Calculated properties

a hydrogen-like model (on r²SCAN's band mass) run on bixbyite In2O3 [Ia-3], interstitial H (remark: a hydrogen-like estimate) finished: deepest defect level from the nearest band edge (DD-RSH-CAM) = 0.03 eV, DD-RSH-CAM donor ionization energy of interstitial hydrogen (level below E_C) = 0.03 eV
the study of a defect in DD-RSH-CAM (with r²SCAN's lattice and size correction) run on Ruddlesden-Popper Ba₂ZrO₄ [I4/mmm], O-site vacancy (V_O) finished: deepest defect level from the nearest band edge (DD-RSH-CAM) = 2.16 eV, anion-vacancy donor transition level below E_C calculated with DD-RSH-CAM = 0.95 eV
the study of a defect in DD-RSH-CAM (with r²SCAN's lattice and size correction) run on beta-gallium(III) oxide, Ga self-interstitial (Gaᵢ) finished: deepest defect level from the nearest band edge (DD-RSH-CAM) = 1.16 eV
the study of a defect in DD-RSH-CAM (with r²SCAN's lattice and size correction) run on alpha-ZnP2 [P43212], interstitial Al finished: deepest defect level from the nearest band edge (DD-RSH-CAM) = 0.46 eV
the study of a defect in DD-RSH-CAM (with r²SCAN's lattice and size correction) run on indium gallium zinc oxide [R3m], Al in an interstitial position (Alᵢ) finished: deepest defect level from the nearest band edge (DD-RSH-CAM) = 0.38 eV
the study of a defect in DD-RSH-CAM (with r²SCAN's lattice and size correction) run on Na₂HoWO₄(PO₄) [Ibca], O-site vacancy (V_O) (remark: 4f levels left out) finished: deepest defect level from the nearest band edge (DD-RSH-CAM) = 3.99 eV, anion-vacancy donor transition level below E_C calculated with DD-RSH-CAM = 3.99 eV
the study of a defect in DD-RSH-CAM (with r²SCAN's lattice and size correction) run on CdZn3S4 [P-43m], interstitial Co finished: deepest defect level from the nearest band edge (DD-RSH-CAM) = 0.99 eV
the study of a defect in DD-RSH-CAM (with r²SCAN+rVV10's lattice and size correction) run on Ga₂GeI₈ [C2/m], Ni in an interstitial position (Niᵢ) finished: deepest defect level from the nearest band edge (DD-RSH-CAM) = 1.53 eV
the study of a defect in DD-RSH-CAM (with r²SCAN+rVV10's lattice and size correction) run on alpha-arsenic selenide, Ni in an interstitial position (Niᵢ) finished: deepest defect level from the nearest band edge (DD-RSH-CAM) = 0.62 eV
the study of a defect in DD-RSH-CAM (on r²SCAN+rVV10's structures) run on Ba₆ZrS₈ [Fm3̄m], S-site vacancy (V_S) finished: deepest defect level from the nearest band edge (DD-RSH-CAM) = 1.20 eV, anion-vacancy donor transition level below E_C calculated with DD-RSH-CAM = 0.30 eV
the study of a defect in DD-RSH-CAM (on r²SCAN+rVV10's structures) run on ZnAl₄S₇ [Pmn2₁], S-site vacancy (V_S) finished: deepest defect level from the nearest band edge (DD-RSH-CAM) = 1.92 eV, anion-vacancy donor transition level below E_C calculated with DD-RSH-CAM = 3.28 eV
the study of a defect in DD-RSH-CAM (in r²SCAN's lattice) run on wurtzite gallium nitride, Cu in an interstitial position (Cuᵢ) finished: deepest defect level from the nearest band edge (DD-RSH-CAM) = 0.71 eV